## orthorhombic Ca2In2O5 (space group Pnma)
r2SCAN results
electron DOS mass mde: 0.38 mₑ
effective DOS Nc (T = 300 K): 5.8e+18 cm^-3
energy offset of the second conduction band from the first: 0.65 eV
hole mass: 1.2 mₑ
density-of-states mass md* for holes: 2.7 mₑ
effective density of states in the valence band at room temperature: 1.1e+20 cm^-3

## triclinic C14H19N3O3 (space group P-1)
r²SCAN+rVV10 results
electron DOS mass mde: 7.9 mₑ
effective DOS Nc (T = 300 K): 5.6e+20 cm^-3
energy offset of the second conduction band from the first: 0.05 eV
hole mass: 12 mₑ
density-of-states mass md* for holes: 12 mₑ
effective density of states in the valence band at room temperature: 9.9e+20 cm^-3